DFT results

Ag₂SnCl₆ [R-3, No. 148] was studied in r2SCAN+rVV10, where its heat of formation equals -0.99 eV atom⁻¹. Within DFT (r2SCAN), Ba3Ag3Sn8 [C2/m] is found to have a Ba 5d projected DOS at the Fermi level (states/eV per Ba atom) of 0.30, an Ag 4d projected DOS at the Fermi level (states/eV per Ag atom) of 0.045, a Sn 5s projected DOS at the Fermi level (states/eV per Sn atom) of 0.050 and a Sn 5p projected DOS at the Fermi level (states/eV per Sn atom) of 0.33. Within DFT (r2SCAN), BaY₃F₁₁ [Pmma, No. 51] is found to have an E above hull of 150 meV per atom, a cohesive energy (E_coh) of 5.90 eV atom⁻¹ and a crystal density of 3.33 g/cm^3. Within DFT (r2SCAN), Ba3Pt2Zn4 [C2/m] is found to have an unscreened Drude ħω_p of 3.27 eV, a smallest principal value of unscreened ħω_p of 2.43 eV, a lowest bulk plasmon energy of 8.71 eV, a plasmonic quality factor −ε1/ε2 at 633 nm of 0.52, an opaque-surface solar absorptance α_sol of 42 % and a visible light transmittance of a 10 nm film of 41 %. CoNiGa₂ [P4/mmm, No. 123] was studied in DFT (r2SCAN), where its average Bader volume per Co atom equals 12.0 Å^3, its average Bader volume per Ni atom equals 12.1 Å^3 and its average Bader volume per Ga atom equals 11.7 Å^3. Within r2SCAN+U, PbFeZr(PO₄)₃ [R3c, No. 161] is found to have a net magnetic moment μ of 0.00 Bohr magnetons per atom. CsZn₂InCl₆ [C2/c, No. 15] was studied in r2SCAN+rVV10, where its average Bader volume per Cs atom equals 38.1 Å^3, its average Bader volume per Zn atom equals 12.6 Å^3, its average Bader volume per In atom equals 30.4 Å^3 and its average Bader volume per Cl atom equals 31.8 Å^3. Within DFT (r2SCAN), ZrTiRu [Imma, No. 74] is found to have a single-crystal elastic constant C44 of 21.2 GPa, a single-crystal elastic constant C55 of 62.3 GPa and a single-crystal elastic constant C66 of 56.5 GPa. Rh₂WO₆ [P4₂/mnm, No. 136] was studied in HSE06 + spin-orbit coupling, where its me* (lightest direction) equals 0.68 m_0, its largest principal electron effective mass equals 0.80 m_0, its m*_DOS (electrons) equals 0.69 m_0, its effective conduction band density of states (300 K) equals 1.5e+19 cm^-3, its effective mass (holes) equals 2.3 m_0 and its effective mass of holes mh along the lowest-mass direction equals 1.8 m_0. Within r2SCAN+rVV10, C₆H₁₀Br₂Cl₂CuN₈ [P2₁/c, No. 14] is found to have an electron effective mass along [001] of 3.0 m_0 and a b-axis electron effective mass of 5.4 m_0. TiIr₂Zn [P4/mmm, No. 123] was studied in DFT (r2SCAN), where its total DOS at the Fermi energy calculated with SOC equals 0.33 per eV per atom and its cohesive energy with SOC equals 5.47 eV atom⁻¹. Li₄Fe₃TeO₁₂ [P2, No. 3] was studied in r2SCAN+U, where its E above hull equals 132 meV per atom, its crystal density equals 4.44 g/cm^3 and its ΔHf (incl. SOC) equals -1.496 eV atom⁻¹. CuCr(NH₃)₄O₄ [C2/c, No. 15] was studied in r2SCAN+rVV10, where its energy separation to the next valence band of the same spin equals 0.00 eV. Within r2SCAN+U, CaCmV₂O₆ [Pc, No. 7] is found to have an average volume per atom of 11.2 A^3/atom. WO2IBr [Cc] was studied in hybrid DFT (HSE06), where its computed minimum vertical gap between the valence and conduction bands equals 1.03 eV, its bandgap calculated with spin–orbit coupling (SOC) equals 0.84 eV and its computed lowest direct energy gap with spin–orbit effects equals 0.84 eV. Within DFT (r2SCAN), TiMnCoGe [F-43m, No. 216] is found to have an average volume per atom of 12.0 A^3/atom. LaP7 [P21/c] was studied in r2SCAN shifted to the HSE06 gap, where its long-wavelength index of refraction equals 3.44, its electronic dielectric constant equals 11.8, its n at 589 nm equals 4.12, its optical birefringence (λ → ∞) equals 0.121, its Δn(589 nm) equals 0.388 and its direct-transition absorption onset at α = 1 × 10⁴ cm⁻¹ equals 1.66 eV. Pt₇ZnGe₂ [I4/mmm, No. 139] was studied in DFT (r2SCAN), where its heat of formation equals -0.40 eV atom⁻¹. Sr₂NiIn₂ [C2/m, No. 12] was studied in DFT (r2SCAN), where its reflectivity (450 nm) equals 51 %, its reflectivity (550 nm) equals 55 %, its reflectivity (633 nm) equals 59 % and its reflectivity (650 nm) equals 60 %. C₁₈H₁₈O₂S₂ [P2₁/c, No. 14] was studied in r2SCAN+rVV10, where its me* equals 5.40 m_0. Hf₂TiC₂ [C2/m, No. 12] was studied in DFT (r2SCAN), where its CIELAB lightness equals 70, its CIELAB a* equals 1, its yellowness (b*) equals 0.00 and its C* (CIELAB color) equals 1. La2Au3Zn4Ge [P-4m2] was studied in DFT (r2SCAN), where its imaginary part of the interband dielectric function at 3 eV equals 8.8 and its imaginary part of the interband dielectric function at 5 eV equals 7.4. Within r2SCAN+rVV10 shifted to the HSE06 gap, 2H-NbS₂ [P6₃/mmc, No. 194] is found to have an ordinary refractive index at 589 nm of 3.20 and a refractive index for 589 nm light polarised parallel to the c-axis of 2.20. Within r2SCAN+rVV10, C₁₂H₂₆Cl₄N₂O₂Pt [P-1, No. 2] is found to have a me* of 2.40 m_0.